Calculations on a self-localized electron in copper indium gallium selenide Cu3In2GaSe6 [C2] with r2SCAN (remark: no self-trapped carrier was found) yield a polaron binding energy of 0.00 eV.